DFT results

optB86b-vdW gives Mn2CuSi (space group P4/mmm) a N(E) within ~0.2 eV of E_F of 0.575 states/eV per atom, a Fermi-surface average of v_F of 2.823 10⁵ m/s, a spin polarisation near the Fermi level of -4.86 % and a largest local magnetic moment (spin contribution) of 2.363 μ_B.